{"compound": "ordered PbSe0.5Te0.5", "space_group": "R3m, no. 160", "system": "on the lattice of Hg2SeTe", "method": "DFT-PBEsol", "nearest-neighbor distance averaged over all atoms [Å]": 2.937, "Pb-site bond length averaged over the 4 nearest neighbours [Å]": 3.066}